Simulation summary

[N12] TlGeSbBr6 (P312, No. 149), (11-20) facet, d_slab = 14.3 Å: EA = 3.58 eV